DFT results

antiperovskite TlSc<sub>3</sub>C was studied in r2SCAN, where its heat of formation equals -0.76 eV per atom.
ErNiRu [Imma] was studied in r2SCAN, where its heat of formation equals -0.43 eV per atom.
Ti<sub>4</sub>MgC<sub>3</sub> [R-3m] was studied in r2SCAN, where its heat of formation equals -0.79 eV per atom.
Within r2SCAN, BaZn2(AsO4)2 [P21/c] is found to have a heat of formation of -1.89 eV per atom.